Simulation summary

Cu2GaBS4 [I-4] by PET-MAD-S 1.6 (machine-learned potential) => formation energy -0.6 eV per atom
TaV4Mo [F-43m, #216] by PBEsol => density of states within about 0.4 eV of the Fermi level 0.677 states/eV per atom
Ba3Si6N2O12 [P-3, #147] by r²SCAN => formation energy -3.0 eV per atom
zincblende AlP(110) surface, 7.7 Å film by PBEsol => surface energy 1.0 J/m²
NaLi6Sc [R-3m, #166] by RPBE (remark: doubtful: it includes the strain energy of another functional's geometry) => formation energy 0.1 eV per atom
rocksalt ScS(110) surface, 5.5 Å film by r²SCAN => density of states within about 0.2 eV of the Fermi level 0.577 states/eV per atom
δ-GaSe [P63mc, #186], 2D form, 3 layers by GLLB-SC => electron effective mass 0.15 electron masses
Pd3In2PCl [R3m, #160], neutral Cl vacancy, 28-atom cell by PBE => density of states within about 0.4 eV of the Fermi level 0.437 states/eV per atom
SnGe2S3Se3 [P31m, #157], 2D form, 1 layer by PBE+D3(BJ) => calculated smallest direct gap 0.872 eV
LaRhSi3(100) surface [I4mm, #107], 4.2 Å film by rev-vdW-DF2 => density of states within about 0.2 eV of the Fermi level 0.652 states/eV per atom
MgI2O6 [P3], sheet, 1 layer by revTPSS (remark: doubtful) => ionization energy 8.8 eV
TiMo3CN3 [P3m1, #156], B-for-N substitution (site 2 of 6), 16.7% B by r²SCAN => density of states within about 0.4 eV of the Fermi level 0.454 states/eV per atom
Na3AsP2H18 [P-3m1, #164] by PBE => calculated band gap 0.0 eV
InS [P63/mmc, #194], 2D form, 2 layers by r2SCAN+rVV10 => electron affinity 4.5 eV
FeAsS [P21/c], (010) surface, 5.6 Å film by HSE06 (remark: doubtful) => calculated smallest direct gap 1.407 eV; vs lab value: bulk FeAsS (P21/c): band gap 0.78 eV
ordered Hf0.5Zr0.5Se2 [R-3m, #166], neutral Zr vacancy, 24-atom cell, from the pure elements by r²SCAN => formation energy 2.1 eV
SnS2, 2D form by r²SCAN => ionization energy 7.1 eV
Ti2ZrSe4Te2 [C2/m, #12] by rev-vdW-DF2 => density of states within about 0.4 eV of the Fermi level 0.362 states/eV per atom
La2O3 [P-3m1, #164], N-for-O substitution (6-fold site), under -1% of biaxial strain in the (0001) plane, 1 in 18 by PBE0@PBE => calculated gap between filled and empty levels 2.591 eV, net spin moment of the cell 1 μB, largest spin moment on one atom 0.271 μB
ordered TiGe0.5Si1.5 [P2/c, #13], Nb-for-Ti substitution (14-fold site), 8.33% Nb by r²SCAN => lattice constant a 4.847 Å, lattice constant b 8.344 Å, lattice constant c 4.931 Å, mean distance from the doped site to its 14 nearest neighbours 2.867 Å, change in volume per atom 0.299 %
In2NAs(11-20) surface [P3m1, #156], 5.8 Å film by PBEsol => surface energy 0.5 J/m²
In5GaTe4Se2, 2D form by AM05 => energy of mixing from In5GaSe6 and In5GaTe6 as such sheets 2.373 meV/atom
In2AlPSb2(11-20) surface [P3m1, #156], 8.7 Å film by PBE => electron affinity 3.9 eV
A15 Nb3Al [Pm-3n], neutral Nb vacancy, 32-atom cell by optB88-vdW => density of states within about 0.4 eV of the Fermi level 1.146 states/eV per atom
CoS2 [Pa-3], Se substituting for S, 6.25% Se by PBEsol => density of states within about 0.4 eV of the Fermi level 0.596 states/eV per atom, spin polarisation near the Fermi level 17.79 %, largest spin moment on one atom 0.750 μB
TaVF(010) surface [Cm, #8], 6.1 Å film by LDA => surface energy 2.0 J/m²
IrNi2Cu [Pmmm, #47] by MACE-MPA-0 (machine-learned potential) => volume 12 Å³ per atom
GaAlSb2 [R3m], (11-20) surface, 8.8 Å film by PBE+D3(BJ) (remark: doubtful: it includes the strain energy of another functional's geometry) => surface energy 0.7 J/m²
CuPt-ordered InGaAs2 [R3m], (11-20) surface, 8.4 Å film by PBEsol => electron affinity 4.1 eV
β-Si3N4 [P63/m, #176], Ge-for-Si substitution, 1 in 12 by PBE => lattice constant a 7.706 Å, lattice constant c 2.942 Å, mean distance from the doped site to its 4 nearest neighbours 1.837 Å, change in volume per atom 1.502 %
NaLaZnCd3P4 [Pm, #6] by PBEsol (remark: doubtful) => electron effective mass 0.23 electron masses
Si2CGe [Pmm2, #25], P-for-Si substitution (next to 4 Ge), 12.5% P by optB88-vdW => density of states within about 0.4 eV of the Fermi level 0.207 states/eV per atom